Computed values

Formula & Space group & System & Method & Remark & γ$_{surf}$ [J/m2] \\
\hline
(510)-oriented Li$_{2}$GeOSe$_{2}$ surface & Cmc2$_{1}$ & - & r2SCAN & - & 0.1 \\
(11$\bar{2}$0)-oriented Ga$_{3}$P$_{6}$N$_{13}$ surface & R3m & - & r2SCAN & - & 2.5 \\
(111)-oriented Rb$_{3}$BiS$_{3}$ surface & P2$_{1}$3 & - & r2SCAN & - & 0.3 \\
Zn4GaAl5S12 & P1 & (110) surface & r2SCAN & - & 0.6 \\
(111)-oriented LiHf$_{2}$S$_{4}$ surface & Fd$\bar{3}$m & - & r2SCAN+rVV10 & - & 0.9 \\
(102)-oriented Be$_{2}$GaGeSiN$_{5}$ surface & P2$_{1}$ & - & r2SCAN & may be polar & 1.9 \\
(015)-oriented TiTa$_{2}$WP$_{4}$ surface & Pmm2 & - & r2SCAN & - & 2.3 \\
LaNi2Zn3 & P6/mmm & (21-30) surface, no spin & r2SCAN & - & 1.3 \\